Simulation summary

formula & symmetry & case & functional & remark & result \\
\hline
the reaction Ta(CH3OH)(CH3O)N* → Ta(CH3O)N* + CH3OH* on N-terminated ε-TaN(10-11) & - & - & optB88-vdW//rev-vdW-DF2 & the same calculation in rev-vdW-DF2 missed its lab check; the barrier may be far too high, as the path may not begin at the reactant's lowest pose & intrinsic activation energy of the surface step, from the adsorbed reactant 0.76 eV \\
a-InZnO (In:Zn = 1:1) & - & 12 O atoms (those within 4 Å of the defect) at an O vacancy (charge +2; the missing O was bonded to 2 In and 2 Zn; nearest metals Zn at 2.3 Å, In at 2.5 Å, In at 2.7 Å, Zn at 3.1 Å and Zn at 3.2 Å) & r²SCAN & not checked against measurements; a learned potential made the glass; without the cell's charged background, about 0.2 eV higher per unit of positive charge & average initial-state O 1s BE shift vs. the same atoms in the defect-free cell 0.18 eV \\
amorphous InGaZnO4 with 6.9 OH per nm² & - & reaction Ru(EtCp)2 → Ru(EtCp)* + EtCp* (Ru(EtCp)2 = bis(ethylcyclopentadienyl)ruthenium), 1.16 nm² cell & optB88-vdW//r²SCAN+rVV10 & r2SCAN+rVV10 missed its lab check on barriers; crowded by its periodic images; one patch of a glass that a learned potential made; the saddle covers only part of the step; the slab has a lower form & activation barrier from the adsorbed state 2.22 eV; apparent barrier (transition state vs. separated reactants) 0.80 eV \\
the gas-phase ion-pair formation e⁻ + AlH2(NEtMe) → AlH2⁻ + NEtMe⁺ (rearranged) + e⁻ & - & - & r²SCAN-D4//ωB97X-D3(BJ) & not checked against measurements & 0 K thermochemical threshold energy 8.17 eV \\
non-crystalline In–Ga–Zn oxide with [In]:[Ga]:[Zn] = 1:2:1 & - & O atom (bonded to 1 In, 1 Ga and 2 Zn; 3.45 Å from the defect) at interstitial H (charge -1; as H on metal; nearest metals Ga at 1.7 Å, Zn at 1.7 Å, Ga at 2.5 Å, Zn at 2.7 Å and Ga at 3.0 Å) & r²SCAN & such values missed their lab check; a learned potential made the glass; usually not the lowest form at this charge; includes a lasting rearrangement of the glass & ¹⁷O NMR quadrupolar coupling parameter C_Q -4.06 MHz; EFG tensor asymmetry 0.23 \\
the reaction C6H6* → cyclo[CCHCHCHCHCH]* + H* on Ru(10-15) & - & - & optB88-vdW//rev-vdW-DF2 & the same calculation in rev-vdW-DF2 missed its lab check & intrinsic activation energy of the surface step, from the adsorbed reactant 0.57 eV; transition-state energy referenced to the vapour-phase reactant -1.80 eV \\
a-Al2O3/ZnO(11-20) & - & model's 21 Al atoms bonded to five O in the amorphous Al2O3 in a stack & PBEsol on HSE06 geometries & atoms' shifts narrowly missed their lab check; one small model of the interface; the frozen core made Al's shifts 12% off in test molecules & mean initial-state Al 2p binding energy shift relative to the average in the amorphous Al2O3 interior 0.02 eV; minimum initial-state Al 2p core-level shift relative to the mean line inside the amorphous Al2O3 -0.58 eV; maximum initial-state Al 2p binding energy minus the corresponding average inside the amorphous Al2O3 0.70 eV \\
cubic magnesium oxide & Fm-3m & N_{i} migration, path: the lowest for long-range travel, charge -1 & HSE06 & a rival form or path lies close; not checked against measurements & ΔP_min, lowest principal value of the transition-state elastic dipole tensor less the orientational average of the ground-state one (P > 0 for expansion) -7.2 eV; intermediate principal value of the saddle-point elastic dipole tensor relative to the orientation-averaged ground state (positive = expansive) 1.2 eV; ΔP_max, largest principal elastic dipole of the transition state after subtracting the orientation-averaged ground-state dipole (positive for dilatation of the crystal) 10.4 eV \\
tetragonal (P42/nmc) ZrO2 with La on 3.12% of the cation sites, Al on 3.12% of the cation sites and compensating vacancies on 1.56% of the O sites & - & stress-free, one quasi-random Zr30LaAlO63 cell & HSE06 on r²SCAN+rVV10 geometries & the same calculation in r2SCAN+rVV10 missed its lab check & energy difference from the polar Pca2_1 phase, E − E(Pca2_1) -13.3 meV per formula unit \\
the reaction Rh(acac)(CO)2* + O* → Rh(CO)2* + CH3C(O)2CHC(CH3)O* on Rh(111) precovered with 7.6 O per nm² & - & 1.57 nm² cell, acac: acetylacetonate & harmonic transition-state theory on rev-vdW-DF2 & this method missed its lab check on clean surfaces' barriers; the layer rearranges into a higher form than its reference, and a lower one may exist; the search may have missed a lower arrangement of the layer; the barrier may be too low, as DFT didn't follow the whole path; DFT didn't follow the whole path; may be too fast, as any rise to the separated fragments isn't counted & log10 of the forward rate coefficient in s⁻¹ per surface site at 200 °C, for unit coverages of the reactants -8.4; log10 of the forward rate coefficient in s⁻¹ per surface site at 300 °C, for unit coverages of the reactants -4.6; log10 of the forward rate coefficient in s⁻¹ per surface site at 400 °C, for unit coverages of the reactants -1.9 \\
perovskite SrTiO3 with 2 La for Sr and 1 Sr vacancy in 4 formula units & - & lowest arrangement found, stress-free, space group Amm2, pseudocubic axes a ≤ b ≤ c & PBEsol & the same calculation in r2SCAN+rVV10 missed its lab check; the cell is polar, so this may be a frozen ferroelectric's response; omits the quantum motion that keeps real SrTiO3 non-polar & ω_soft (E ∥ a) 35 cm⁻¹; soft-mode frequency ωs in the b direction 70 cm⁻¹; ω_soft (E ∥ c) 53 cm⁻¹; soft-mode fraction of the ionic dielectric tensor component ε_ion,aa 0.52; Δε_soft/ε_ion along b 0.16; soft-mode share of the c-axis lattice permittivity 0.20 \\
the reaction CH3CHCH2* → CH3CCH2* + H* on Co(0001) & - & - & harmonic transition-state theory on rev-vdW-DF2 & this method missed its lab check on barriers & log10 k_fwd (s⁻¹) at 200 °C 8.9; log10 k_fwd (s⁻¹) at 300 °C 9.6; log10 k_fwd (s⁻¹) at 400 °C 10.2; 300 °C reverse rate constant per site at unit coverages, log10(k/s⁻¹) 9.2; log10 of the reactive sticking probability at 300 °C 0.0 \\
4H-silicon carbide & - & vacancy–As defect pair (VC–AsSi), 4H polytype, charge +2, spin 1/2, on the hexagonal site of C and the hexagonal site of Si, about C3v symmetry, nucleus: Si with 4 C at 1.87 to 1.90 Å, 3.15 Å from the atom with the most spin, mean of 3 alike & HSE06 & - & Voronoi spin population of the atom 0.012 electrons; integrated s spin density inside the atomic PAW sphere 0.001 electrons; net p-electron spin within the atom's projector augmented-wave sphere 0.005 electrons; d contribution to the site's PAW-sphere spin magnetisation 0.003 electrons \\
borophosphosilicate glass with a 3:2:14 molar ratio of boron to phosphorus to silicon (model composition Si28B6P4O75) & - & one N2 molecule, at one cell's bottleneck, in a ring of 7 Si, 1 B, 3 P and 11 O atoms, centred 2.39 Å from the nearest atom of the undisturbed glass, closest contact N to O 2.58 Å & r²SCAN+rVV10 & not checked against measurements; the glass is a bond-switching model & energy barrier for permeation from the gas phase to the highest saddle point on the most favourable path through the glass 0.48 eV; overall diffusion barrier along the optimal minimum-energy path (MEP) through the glass, referenced to the lowest-energy site 0.76 eV; permeation-barrier zero-point correction ΔE_ZPE 0.05 eV \\
the gas-phase ion-pair formation e⁻ + GaH(OiPr) → GaH⁻ + OiPr⁺ (rearranged) + e⁻ & - & - & ωB97M-V//ωB97X-D3(BJ) & not checked against measurements & 0 K thermochemical threshold energy 7.80 eV \\
gas-phase reaction OsO2 → OsO + O & - & - & PBE0-D3(BJ) & not checked against measurements; spin-orbit coupling is treated only roughly; a ground state's spin is unsure & enthalpy of bond dissociation at 298 K 601.4 kJ/mol; ΔS_rxn at 298 K and 1 bar 120 J/(mol K) \\